With r2SCAN+rVV10, we obtain for the reaction Cl* + H* → HCl(g) (recombinative desorption) at the two atoms of one dimer (Ga-Cl and As-H) on otherwise clean GaAs(001) surface in its c(4×4)α reconstruction (the block's central dimer, A_cell = 1.28 nm²) a d(Cl–H) at the TS (bond formed) of 1.61 Å, a TS bond length of the As–H bond that is cleaved of 1.78 Å, a TS bond length of the Ga–Cl bond that is cleaved of 2.43 Å and a lower bound on the imaginary vibrational wavenumber of the transition state of 663 cm⁻¹.